compound & space group & system & method & computed E_g [eV] & experimental value \\
\hline
Sn2GeSi(11-20) surface & R3m & 4.2 Å slab, dangling bonds saturated with H & AM05 & 1.81 & - \\
Ag2F(10-10) surface & P-3m1 & 7.5 Å slab & LDA & 0.00 & bulk Ag2F (hexagonal, P-3m1): band gap 0 eV (a metal, no gap) \\
Al2PAs(11-20) surface & P3m1 & 6.0 Å slab & GGA-PBEsol & 1.06 & - \\
HfSSe & C2/m & - & HSE06@PBE & 1.18 & - \\